Simulation summary

the learned potential PET-MAD, at its own relaxed structure and not DFT's predicts that Hf₄Bi₂LiN₃ (#186) has a V0 (MLIP-relaxed structure) of 15.93 A^3/atom, a MLIP formation energy (MLIP-relaxed structures) of -1.185 eV per atom and a ML-potential decomposition energy (negative if stable, all structures relaxed with the same potential) of 82 meV atom⁻¹.
r²SCAN+rVV10 predicts that rhombohedral perovskite AlBiO₃ has a total magnetic moment per atom of 0.0 μB per atom.
r²SCAN+U (on a learned potential's structures, which DFT didn't relax again where its forces were small, with any size correction from that potential's own relaxations) gives CoAlO3 (R-3) (ion: Cu, by: interstitial, directions: 1) a diffusion barrier for interstitial Cu of 3.39 eV.
DFT-r2SCAN predicts that Ca3Si4 (Immm) has a total magnetic moment per atom of 0.0 μB per atom.
DFT-PBE predicts that Ni₅S₈ (#166) has a computed Eg of 0.0 eV.
DFT-r2SCAN predicts that Co₄ThPr₂I (#187) has an area-weighted mean surface energy from the Wulff construction of 0.72 J/m^2, a surface area fraction of the dominant form on the equilibrium crystal shape of 53 % and an elongation of the equilibrium crystal habit of 1.
DFT-r2SCAN predicts that the (110) surface of AcAuTl (F-43m) has a surface energy of 0.8 J/m^2.
DFT-PBEsol predicts that the type-B CoSi₂/Si interface with 1/3 ML B in plane 1 and a doping concentration of 2.5 × 10²⁰ cm⁻³ has a work of separation per unit area of 3.05 J/m^2 and a depth of EF in the slab's own bands of 0.017 eV.
DFT-PBE predicts that a (112̄0) slab of millerite (NiS) (#160) (spin polarisation off) has a surface energy of 0.5 J/m^2.
VASP (PBEsol) gives Cu₂O grown in a hydrogen ambient (10^−2 bar, 500 °C, anion share 0.6) with Na at a doping level of 10^20.7 cm⁻³ and given a post-growth anneal at 500 °C (remark: hydrogen from H2 or its compound with the anion, whichever gives it the lower chemical potential) an acceptor ionization energy EA of 0.145 eV.
PBE0 gives AlInSb₂O₈ (#15) a computed Eg of 4.3 eV.
DFT-r2SCAN gives Al₂LaSi₂ (#164) a crystallographic density Dx of 3.80 g/cc, a formation energy with respect to competing phases of -6 meV atom⁻¹ and a DOS at the Fermi level of 0.38 per eV per atom.
DFT-r2SCAN predicts that Fe₂HfSi₂ (#139) has a formation energy from the elements of -0.5 eV per atom.
DFT-r2SCAN gives VNbCs₂O₆ (#4) an electron self-trapping energy of 0.75 eV and an electron polaron level below the CBM of 2.01 eV.
DFT-HSE06 predicts that Ga₁₀ScLu₅O₂₄ (#98) has a computed Eg of 5.2 eV.
band alignment in DD-RSH-CAM (as a correction to r²SCAN+rVV10) predicts that the (0001) surface of Ca2HgBr6 (R-3) (against: CdTe) has a DD-RSH-CAM barrier height Φe for electrons coming from CdTe of -0.04 eV, a hole injection barrier from CdTe (DD-RSH-CAM) of 2.94 eV and a lowest charge-injection barrier Φ_min from CdTe at the DD-RSH-CAM level of -0.04 eV.
Our DFT code (PBEsol) predicts that HfO2: monoclinic HfO2 with 4 O added, structure c22e6a has a ΔE vs. initial structure of 0.97 eV.
DFT-r2SCAN gives Al₇Cu₃Ni (#8) an average volume per atom of 15 A^3/atom.
DFT-r2SCAN predicts that PtYbSi (#62) has a formation energy from the elements of -1.2 eV per atom.
r²SCAN+rVV10 gives CuSe₃Br (#53) a total magnetic moment per atom of 0.0 μB per atom.
HSE06+D3 gives KSbO3 (R-3) a total magnetic moment per atom of 0.0 μB per atom.
DFT-PBEsol predicts that the GaAs-on-Ga₃InAs₄ stack (Ga₃InAs₄ strain +0%, cation-first sequence) has a magnitude of the barrier strain of 1.89 %.
DFT-HSE06 predicts that chalcopyrite-type CuPN₂ has a computed direct band gap of 3.72 eV, a crystallographic density Dx of 5.30 g/cc and a formation energy with respect to competing phases of -13 meV atom⁻¹.
DFT-r2SCAN gives Pd₆MgCa (#123) a formation energy from the elements of -0.5 eV per atom.